{"compound": "Sn₂Sr₃O₇", "space_group": "Cmcm", "system": "Bi replacing Sr (BiSr) (5-fold site), 1 in 6", "method": "hybrid DFT (HSE06)", "computed widest gap near the Fermi level [eV]": 3.382, "computed gap between filled and empty levels [eV]": 0.000}
{"compound": "biphosphammite (H₆PNO₄)", "system": "Sb replacing P (SbP), 1 in 4", "method": "hybrid DFT (HSE06)", "computed widest gap near the Fermi level [eV]": 5.463, "computed gap between filled and empty levels [eV]": 5.463, "measured": "undoped H6PNO4 (I-42d): optical gap = 6.8 eV (approximate one-photon absorption edge)"}
{"compound": "Al₂Ga₃ScN₆", "space_group": "R3", "method": "r²SCAN50", "computed widest gap near the Fermi level [eV]": 6.906, "computed gap between filled and empty levels [eV]": 6.906}
{"compound": "cubic BaSnO3", "space_group": "Pm-3m", "system": "Y substituting for Sn, 1 in 8", "method": "B3LYP", "remark": "doubtful: the moment doesn't fit the electron count, so bands are partly filled on this k-mesh", "computed widest gap near the Fermi level [eV]": 3.104, "computed gap between filled and empty levels [eV]": 0.000, "net spin moment of the cell [μB]": 0.502, "largest spin moment on one atom [μB]": 0.052, "measured": "undoped BaSnO3 (cubic perovskite, Pm-3m): band gap = 3.0 eV (indirect, approximate)"}
{"compound": "KSn2I5", "space_group": "Fmmm", "system": "In substituting for Sn, 1 in 8", "method": "DFT (r2SCAN)", "remark": "doubtful: the cells may differ in a second way, such as a distortion that only some of them made, so their differences needn't come from the stated change", "computed widest gap near the Fermi level [eV]": 1.376, "computed gap between filled and empty levels [eV]": 0.000}
{"compound": "Pt₂HfS₃Se₃", "system": "atomically thin sheet", "method": "hybrid DFT (HSE06)", "computed widest gap near the Fermi level [eV]": 1.507, "computed gap between filled and empty levels [eV]": 1.507}
{"compound": "AgNb3O8", "space_group": "Cm", "system": "S substituting for O (site 7 of 8), 1 in 24", "method": "DFT-PBEsol", "computed widest gap near the Fermi level [eV]": 1.840, "computed gap between filled and empty levels [eV]": 1.840}
{"compound": "PbNa₂I₄", "space_group": "Cmmm", "system": "Sn replacing Pb (SnPb), 25% Sn", "method": "r²SCAN+rVV10+SOC", "computed widest gap near the Fermi level [eV]": 2.244, "computed gap between filled and empty levels [eV]": 2.244}